First-principles data

- PbBi₂S₄ in Cmcm, #63: HSE06 hybrid DFT calculated lowest direct band-gap energy E_dir 1.669 eV, median optical transition energy E_med 3.634 eV
- Ga3Al5P7As in R3m: GGA-PBEsol ΔH_f -0.49 eV per atom
- IrCo₅ in P6̄2m, #189, shear strain of +3.6% between the [11̄00] and [0001] directions: GGA-PBEsol mean nearest-neighbor separation 2.446 Å, minimum distance from Co to its nearest neighbors 2.438 Å, longest center-to-vertex distance in the Co coordination polyhedron 2.572 Å
- Fe4Pt3Ni in Pmmm: MACE-MPA-0 (machine-learned potential) V/N 13.5 Å³ per atom
- TiMo₃Si₂C₆ in P3m1, #156: MACE-MPA-0 (machine-learned potential) (remark: without LO-TO splitting) ω_max(Γ) 653 cm-1
- Hf₂NbTe₆ in C2/m, #12: r²SCAN+D3(BJ) average Te-site bond length (3 nearest neighbors) 2.850 Å
- Zn₂SeO in P4̄m2, #115: r²SCAN+D3(BJ) ΔH_f -1.12 eV per atom
- Cs2MgCoAg2S4 in C222: PBEsol+DMFT calculated E_g 2.27 eV
- TiCu₃ in Pm3̄m, #221: GGA-PBEsol ΔH_f 0.13 eV per atom
- CoPSe in P2₁/c, #14, under biaxial strain of +1.2% in the (100) plane: TPSS (remark: doubtful: the gap is so narrow that the bands may be crossed or inverted) calculated lowest direct band-gap energy E_dir 0.566 eV
- Mg₃Nb₂O₈ in C2/m, #12, -2% uniaxial deformation along [100]: r2SCAN meta-GGA cell length a 10.26 Å, unit-cell edge length b 6.109 Å, unit-cell edge length c 5.173 Å, mass density 4.231 g/cm³, mean nearest-neighbor separation 1.902 Å, minimum distance from Mg to its nearest neighbors 2.060 Å
- RbInAs in C2/m, #12: r2SCAN meta-GGA conduction-band effective mass 0.21 m_0
- Mg₂In₂S₃Te₂ in P3̄m1, #164: vdW-DF-C09 conduction-band effective mass 0.30 m_0
- CoPtRu₆Si₈ in Pm, #6: GGA-PBEsol ΔH_f -0.64 eV per atom
- GaSb in P2/m, #10: HSE06 hybrid DFT calculated E_g 0.00 eV; vs experiment: GaSb (F-43m): band gap = 0.67 eV (298 K)
- ordered Si₁.₅Ge₀.₅C in Cmc2₁, #36, +1% uniaxial deformation along [100]: r2SCAN meta-GGA conduction-band effective mass 0.31 m_0
- C14 TaCo₂, under biaxial strain of +2.4% in the (101̄0) plane: MS-PBEl calculated E_g 0.00 eV
- MgMnCu4Cd2 in P4/mmm: vdW-DF2 V/N 16.8 Å³ per atom
- Li₂TeCl₆ in P3̄1c, #163: r²SCAN+D3(BJ) ΔE relative to the P3̄1m ordered structure (67% unlike pairs) -0.559 meV/atom
- V₂Fe₃Ni₄ in C2/m, #12: GGA-PBEsol (remark: doubtful) V/N 10.9 Å³ per atom
- K₄Cd₄As₂BiSb in I4mm, #107, under biaxial strain of -2.4% in the (110) plane: PET-OMat-S (machine-learned potential) V/N 30.4 Å³ per atom
- LaLiCu2Ni2 in P-3m1, +2% biaxial strain in the (10-10) plane: r2SCAN meta-GGA density of states N(E) averaged over approximately E_F ± 0.2 eV 0.537 states/eV per atom, strain energy per atom 4.218 meV/atom, average in-plane stress (σ_xx + σ_yy)/2 (tensile > 0) 2.277 GPa
- In₃Al₂P₂N₂As in Pm, #6, [001] axis strained by +3%, remaining dimensions unchanged: PET-OMat-S (machine-learned potential) strain energy per atom 8.548 meV/atom, uniaxial tensile stress (negative in compression) 4.464 GPa
- Y₃PtCd₂ in P3̄m1, #164: r2SCAN meta-GGA cell length a 5.120 Å, unit-cell edge length c 6.347 Å, mass density 7.913 g/cm³, mean nearest-neighbor separation 3.091 Å
- CuGaCl₄ in P1̄, #2: rev-vdW-DF2 mass density 3.181 g/cm³, mean nearest-neighbor separation 2.224 Å, cell length a 6.073 Å, unit-cell edge length b 6.565 Å, unit-cell edge length c 7.206 Å, average Cu-site bond length (2 nearest neighbors) 2.309 Å
- Ba₄Hf₃Se₁₀ in I4/mmm, #139: evGW@r²SCAN calculated lowest direct band-gap energy E_dir 1.456 eV
- Ta8Sb in I4/mmm: r2SCAN meta-GGA (remark: doubtful: the cell is unstable against strain in DFT) elastic stiffness constant C11 194.1 GPa, elastic stiffness constant C12 242.4 GPa, elastic stiffness constant C13 152.8 GPa, elastic stiffness constant C33 255.9 GPa, elastic stiffness constant C44 80.73 GPa
- Zr₃W₂ in I4/mmm, #139: r2SCAN meta-GGA bulk elastic modulus 123 GPa
- HfRh6Au2 in Immm: SOGGA density of states N(E) averaged over approximately E_F ± 0.2 eV 1.195 states/eV per atom
- InSnTe in R3̄m, #166: rev-vdW-DF2 ΔH_f -0.19 eV per atom
- In₃Y₄BN₈ in P3m1, #156, external pressure of 10 GPa: GGA-PBEsol conduction-band effective mass 0.15 m_0
- SrCuGa in P6₃/mmc, #194: r2SCAN meta-GGA lowest Γ-point phonon frequency excluding acoustic modes (imaginary reported as negative) 71.23 cm-1